Computed values

Q: What does RPBE on rescaled r²SCAN geometries give for Ar_i in tetragonal TiAlN2 (I4_1/amd) (Ar on the N site with that N pushed off-site, p(Ar) = 1 bar, provided no compound forms) (remark: not checked against measurements; the small cell strains the interstitial, raising its energy)?
A: The common logarithm of the equilibrium Ar-to-host atom ratio in solid solution at 100 °C is -191.8, the common logarithm of the equilibrium Ar-to-host atom ratio in solid solution at 400 °C is -109.5 and the common logarithm of the equilibrium Ar-to-host atom ratio in solid solution at 800 °C is -71.3.

Q: What does PBEsol on rescaled r²SCAN geometries give for Ar_i in cubic Mo3Al (Pm-3n) (in equilibrium with argon at 1 bar, assuming no compound precipitates) (remark: not checked against measurements)?
A: The common logarithm of the equilibrium Ar-to-host atom ratio in solid solution at 100 °C is -169.5, the common logarithm of the equilibrium Ar-to-host atom ratio in solid solution at 400 °C is -97.1 and the common logarithm of the equilibrium Ar-to-host atom ratio in solid solution at 800 °C is -63.5.

Task: estimate the r²SCAN+rVV10 on rescaled r²SCAN geometries result for Ar_i in tetragonal titanium trialuminide (TiAl3) (I4/mmm) (Ar on the Al site with that Al pushed off-site, p(Ar) = 1 bar, provided no compound forms) (remark: not checked against measurements; the lowest interstitial has a host atom off its site, which may take a high barrier to reach; in the undisturbed crystal it would dissolve less, bind to vacancies much more strongly and perhaps move faster).
Answer: common logarithm of the equilibrium Ar-to-host atom ratio in solid solution at 100 °C -118.6, common logarithm of the equilibrium Ar-to-host atom ratio in solid solution at 400 °C -68.5 and common logarithm of the equilibrium Ar-to-host atom ratio in solid solution at 800 °C -45.3